When Ir replacing Ru at the coherent twin interface with (10-12) twin plane in Ru (#194) is calculated with PBEsol on r2SCAN geometries (remark: not checked against measurements), the ΔE_seg (smaller-volume site in the fault plane, negative = segregation favored) is 0.074 eV and the segregation energy at the lowest-energy site near the fault (negative = bound) is 0.017 eV.